Simulation summary

* Cs₂Ag₂TiSe₄ (space group C222, orthorhombic): r2SCAN+rVV10 electrons per atom (filled shells, Cs 5p) 6.0, band centre from the valence band top (filled shells, Cs 5p) -8.51 eV, electrons per atom (filled shells, Ag 4d) 9.8, band centre from the valence band top (filled shells, Ag 4d) -3.67 eV, electrons per atom (filled shells, Ti 3d) 2.8, band centre from the valence band top (filled shells, Ti 3d) -2.18 eV
* C₂₂H₂₄Eu₂O₁₆ (space group P1̄, triclinic): r2SCAN+rVV10 electrons per atom (filled shells, C 2p) 2.6, band centre from the valence band top (filled shells, C 2p) -4.40 eV, electrons per atom (filled shells, O 2p) 4.8, band centre from the valence band top (filled shells, O 2p) -3.14 eV
* Y₈PtP₃Se₄ (space group R3̄m, rhombohedral): DFT-r2SCAN electrons per atom (filled shells, Y 4d) 2.0, electrons per atom (filled shells, Pt 5d) 9.0, band centre from the Fermi level (filled shells, Pt 5d) -3.73 eV, electrons per atom (filled shells, P 3p) 4.0, band centre from the Fermi level (filled shells, P 3p) -3.21 eV, electrons per atom (filled shells, Se 4p) 4.7
* SnWO4 (space group Cmmm): DFT-r2SCAN electrons per atom (filled shells, Sn 5s) 0.6, band centre from the valence band top (filled shells, Sn 5s) -9.75 eV, electrons per atom (filled shells, Sn 5p) 0.8, band centre from the valence band top (filled shells, Sn 5p) -7.74 eV, electrons per atom (filled shells, W 5d) 3.7, band centre from the valence band top (filled shells, W 5d) -4.87 eV
* ZrSnSe₂S₂ (space group Pmn2₁, orthorhombic): r2SCAN+rVV10 electrons per atom (filled shells, Zr 4d) 2.5, electrons per atom (filled shells, Sn 5s) 1.2, band centre from the valence band top (filled shells, Sn 5s) -7.76 eV, electrons per atom (filled shells, Sn 5p) 2.0, electrons per atom (filled shells, Se 4p) 4.4, band centre from the valence band top (filled shells, Se 4p) -2.12 eV
* AgMnS₂ (space group P6₃/mmc, hexagonal): DFT-r2SCAN electrons per atom (filled shells, Ag 4d) 9.7, band centre from the Fermi level (filled shells, Ag 4d) -4.21 eV, electrons per atom (filled shells, Mn 3d) 5.2, band centre from the Fermi level (filled shells, Mn 3d) -3.59 eV, electrons per atom (filled shells, S 3p) 4.8, band centre from the Fermi level (filled shells, S 3p) -3.67 eV
* CaPtIn₄ (space group Cmcm, orthorhombic): DFT-r2SCAN electrons per atom (filled shells, Pt 5d) 9.1, band centre from the Fermi level (filled shells, Pt 5d) -3.51 eV, electrons per atom (filled shells, In 5s) 1.2, band centre from the Fermi level (filled shells, In 5s) -5.56 eV, electrons per atom (filled shells, In 5p) 2.2, band centre from the Fermi level (filled shells, In 5p) -3.15 eV
* La₂Mg₄RhCu (space group Amm2, orthorhombic): DFT-r2SCAN electrons per atom (filled shells, Cu 3d) 9.8, band centre from the Fermi level (filled shells, Cu 3d) -3.22 eV
* CsAgPuSe3 (space group Cmcm): r2SCAN+rVV10 electrons per atom (filled shells, Cs 5p) 6.0, band centre from the valence band top (filled shells, Cs 5p) -8.19 eV, electrons per atom (filled shells, Ag 4d) 9.7, band centre from the valence band top (filled shells, Ag 4d) -3.92 eV, electrons per atom (filled shells, Pu 6d) 2.4, electrons per atom (filled shells, Pu 5f) 5.1
* CaZrSe₃ (space group Pnma, orthorhombic): r2SCAN+rVV10 electrons per atom (filled shells, Zr 4d) 2.6, electrons per atom (filled shells, Se 4p) 4.9, band centre from the valence band top (filled shells, Se 4p) -2.54 eV
* HfTiSb (space group P4/nmm, tetragonal): DFT-r2SCAN electrons per atom (filled shells, Hf 5d) 3.3, band centre from the Fermi level (filled shells, Hf 5d) -2.41 eV, electrons per atom (filled shells, Ti 3d) 3.1, band centre from the Fermi level (filled shells, Ti 3d) -1.36 eV, electrons per atom (filled shells, Sb 5s) 1.4, band centre from the Fermi level (filled shells, Sb 5s) -10.79 eV
* BaMo(PO4)2 (space group P-3): r2SCAN+U electrons per atom (filled shells, O 2p) 5.0, band centre from the valence band top (filled shells, O 2p) -3.82 eV
* Ba₅In₅Sn (space group P6̄m2, hexagonal): DFT-r2SCAN electrons per atom (filled shells, Ba 5p) 6.0, band centre from the Fermi level (filled shells, Ba 5p) -14.25 eV, electrons per atom (filled shells, In 5s) 1.3, band centre from the Fermi level (filled shells, In 5s) -5.21 eV, electrons per atom (filled shells, In 5p) 2.6, band centre from the Fermi level (filled shells, In 5p) -2.14 eV
* C₂₁H₂₁ClO₃Sn (space group R3, rhombohedral): r2SCAN+rVV10 electrons per atom (filled shells, C 2p) 2.8, band centre from the valence band top (filled shells, C 2p) -4.49 eV, electrons per atom (filled shells, O 2p) 4.2, band centre from the valence band top (filled shells, O 2p) -4.29 eV, electrons per atom (filled shells, Cl 3p) 5.5, band centre from the valence band top (filled shells, Cl 3p) -2.22 eV
* Gd₃ScO₆ (space group Cmc2₁, orthorhombic): DFT-r2SCAN electrons per atom (filled shells, O 2p) 4.9, band centre from the valence band top (filled shells, O 2p) -1.73 eV
* Ba₈NiIn₂ (space group C2/m, monoclinic): DFT-r2SCAN electrons per atom (filled shells, In 5p) 3.3, band centre from the Fermi level (filled shells, In 5p) -0.79 eV
* Sc₄Ru₂RhGa (space group R3̄m, rhombohedral): DFT-r2SCAN electrons per atom (filled shells, Ga 4s) 1.2, band centre from the Fermi level (filled shells, Ga 4s) -6.89 eV, electrons per atom (filled shells, Ga 4p) 2.6, band centre from the Fermi level (filled shells, Ga 4p) -2.49 eV
* CuScSnTe₃ (space group P2₁/m, monoclinic): r2SCAN+rVV10 electrons per atom (filled shells, Cu 3d) 9.8, band centre from the valence band top (filled shells, Cu 3d) -2.50 eV, electrons per atom (filled shells, Sc 3d) 1.7, band centre from the valence band top (filled shells, Sc 3d) -2.47 eV, electrons per atom (filled shells, Sn 5s) 1.9, band centre from the valence band top (filled shells, Sn 5s) -6.35 eV
* Ca3Cu2Sn3 (space group Cmcm): DFT-r2SCAN electrons per atom (filled shells, Cu 3d) 9.8, band centre from the Fermi level (filled shells, Cu 3d) -3.00 eV, electrons per atom (filled shells, Sn 5s) 1.6, band centre from the Fermi level (filled shells, Sn 5s) -7.23 eV, electrons per atom (filled shells, Sn 5p) 3.7, band centre from the Fermi level (filled shells, Sn 5p) -2.06 eV
* KYP₂O₇ (space group P2₁/c, monoclinic): DFT-r2SCAN electrons per atom (filled shells, O 2p) 5.0, band centre from the valence band top (filled shells, O 2p) -2.52 eV
* SeS (space group P1, triclinic): r2SCAN+rVV10 electrons per atom (filled shells, Se 4p) 4.0, band centre from the valence band top (filled shells, Se 4p) -3.27 eV, electrons per atom (filled shells, S 3p) 4.2, band centre from the valence band top (filled shells, S 3p) -3.71 eV
* SrNi₂Al₉ (space group P6/mmm, hexagonal): DFT-r2SCAN electrons per atom (filled shells, Ni 3d) 8.9, band centre from the Fermi level (filled shells, Ni 3d) -3.42 eV, electrons per atom (filled shells, Al 3p) 2.3, band centre from the Fermi level (filled shells, Al 3p) -4.16 eV
* La₂Ni₂Ge (space group Immm, orthorhombic): DFT-r2SCAN electrons per atom (filled shells, La 5d) 2.3, band centre from the Fermi level (filled shells, La 5d) -2.35 eV, electrons per atom (filled shells, La 4f) 0.2, band centre from the Fermi level (filled shells, La 4f) -1.60 eV, electrons per atom (filled shells, Ni 3d) 8.9, band centre from the Fermi level (filled shells, Ni 3d) -1.87 eV
* Y₂AlSn₂ (space group P4/mbm, tetragonal): DFT-r2SCAN electrons per atom (filled shells, Y 4d) 2.2, band centre from the Fermi level (filled shells, Y 4d) -2.30 eV, electrons per atom (filled shells, Al 3p) 2.2, band centre from the Fermi level (filled shells, Al 3p) -3.40 eV, electrons per atom (filled shells, Sn 5s) 1.3, band centre from the Fermi level (filled shells, Sn 5s) -8.25 eV
* HgIn2Te2 (space group P21/m): r2SCAN+rVV10 electrons per atom (filled shells, Hg 5d) 9.9, band centre from the Fermi level (filled shells, Hg 5d) -7.20 eV, electrons per atom (filled shells, In 5s) 1.5, band centre from the Fermi level (filled shells, In 5s) -4.92 eV, electrons per atom (filled shells, In 5p) 1.7, electrons per atom (filled shells, Te 5s) 1.7
* La₂RuN₃ (space group Immm, orthorhombic): DFT-r2SCAN electrons per atom (filled shells, La 5d) 1.4, band centre from the Fermi level (filled shells, La 5d) -2.61 eV, electrons per atom (filled shells, La 4f) 0.2, band centre from the Fermi level (filled shells, La 4f) -1.81 eV, electrons per atom (filled shells, Ru 4d) 6.3, band centre from the Fermi level (filled shells, Ru 4d) -3.11 eV
* Zr₁₈Co₅Sn₄ (space group Pm, monoclinic): DFT-r2SCAN electrons per atom (filled shells, Zr 4d) 3.1, band centre from the Fermi level (filled shells, Zr 4d) -1.68 eV, electrons per atom (filled shells, Co 3d) 7.8, band centre from the Fermi level (filled shells, Co 3d) -2.17 eV, electrons per atom (filled shells, Sn 5s) 1.4, band centre from the Fermi level (filled shells, Sn 5s) -7.87 eV
* Ba₂ZnNpO₆ (space group Fm3̄m, cubic): r2SCAN+U electrons per atom (filled shells, Np 5f) 3.6, band centre from the valence band top (filled shells, Np 5f) -1.57 eV, electrons per atom (filled shells, O 2p) 4.9, band centre from the valence band top (filled shells, O 2p) -2.18 eV
* TlIn₂SnBr₅ (space group Cmc2₁, orthorhombic): r2SCAN+rVV10 electrons per atom (filled shells, Sn 5s) 2.0, band centre from the valence band top (filled shells, Sn 5s) -5.37 eV, electrons per atom (filled shells, Sn 5p) 1.4, electrons per atom (filled shells, Br 4p) 5.3, band centre from the valence band top (filled shells, Br 4p) -2.63 eV
* LiTlCeSe₃ (space group P2₁/m, monoclinic): r2SCAN+rVV10 electrons per atom (filled shells, Tl 6s) 1.9, band centre from the valence band top (filled shells, Tl 6s) -4.00 eV, electrons per atom (filled shells, Tl 6p) 0.9, electrons per atom (filled shells, Ce 5d) 2.1, electrons per atom (filled shells, Ce 4f) 1.0, band centre from the valence band top (filled shells, Ce 4f) -0.79 eV
* CaPd3Bi (space group Imma): DFT-r2SCAN electrons per atom (filled shells, Pd 4d) 9.5, band centre from the Fermi level (filled shells, Pd 4d) -2.70 eV, electrons per atom (filled shells, Bi 6s) 1.7, band centre from the Fermi level (filled shells, Bi 6s) -11.58 eV, electrons per atom (filled shells, Bi 6p) 3.6, band centre from the Fermi level (filled shells, Bi 6p) -3.44 eV
* TaV₂Ga (space group P4/mmm, tetragonal): DFT-r2SCAN electrons per atom (filled shells, Ta 5d) 4.2, band centre from the Fermi level (filled shells, Ta 5d) -2.18 eV, electrons per atom (filled shells, V 3d) 3.9, band centre from the Fermi level (filled shells, V 3d) -1.77 eV, electrons per atom (filled shells, Ga 4s) 1.1, band centre from the Fermi level (filled shells, Ga 4s) -7.25 eV